Computed values

Formula & Symmetry & Theory & Volume per atom [A^3/atom] \\
\hline
RbZn4P2As & P4/mmm & MACE-MPA-0+D3(BJ) (machine-learned potential) & 21.0 \\